First-principles data

- Ti2Rh4Ni2B (I4/mmm), (101) surface, film thickness 8.8 Å: HSE06 hybrid DFT (remark: doubtful: it includes the strain energy of another functional's geometry) surface energy 2.38 J/m2
- Y3Rh2Ag (P4/mmm), (101) surface, film thickness 9.7 Å: DFT (PBEsol) surface energy 1.64 J/m2
- ZrS2 (Fd-3m), (001) surface, film thickness 7.7 Å: HSE06 hybrid DFT surface energy 0.52 J/m2
- InAuNiSn (C2/m), (010) surface, film thickness 4.1 Å: MACE-MPA-0 (machine-learned potential) surface energy 0.71 J/m2
- LaCrS3 (Pnma), (010) surface, 5.7 Å film: PET-OMat-S (machine-learned potential) surface energy 0.82 J/m2
- Hf4CN3 (P4/mmm), (110) surface, film thickness 9.1 Å: HSE06 hybrid DFT (remark: doubtful: it includes the strain energy of another functional's geometry) surface energy 1.61 J/m2
- V4Cr2Mn3 (P-3m1), (10-11) surface, 12.6 Å film: DFT (PBEsol) surface energy 3.53 J/m2
- La5PtZn4 (P4/mmm), (101) surface, film thickness 14.5 Å: DFT (PBEsol) (remark: doubtful: the cell, or its vacuum, may be too small for this result) surface energy 0.99 J/m2
- Sr6GeN2 (C2/m), (010) surface, 7.9 Å film: optB88-vdW (remark: doubtful: it includes the strain energy of another functional's geometry) surface energy 0.52 J/m2
- La2OSe2 (Cmc21), (100) surface, film thickness 6.2 Å: DFT-LDA (remark: doubtful: it includes the strain energy of another functional's geometry) surface energy 0.99 J/m2
- Pt2PdNi6 (P42/mnm), (100) surface, film thickness 15.3 Å: DFT (PBEsol) surface energy 2.57 J/m2
- alpha-TiAu, (100) surface, film thickness 8.3 Å: HISS (remark: doubtful: it includes the strain energy of another functional's geometry) surface energy 2.12 J/m2
- AuInSb (F-43m), (110) surface, film thickness 4.7 Å: WC surface energy 0.56 J/m2
- U3O8 (Cmmm), (100) surface, film thickness 3.5 Å: PBEsol+U (remark: doubtful: it includes the strain energy of another functional's geometry) surface energy 0.60 J/m2
- La6Sn3O2 (I4/mmm), (101) surface, 4.8 Å film: BEEF-vdW (remark: doubtful: it includes the strain energy of another functional's geometry) surface energy 0.73 J/m2
- NaAcPo2 (R-3m), (11-20) surface, film thickness 9.6 Å: HSE03 (remark: doubtful: it includes the strain energy of another functional's geometry) surface energy 0.47 J/m2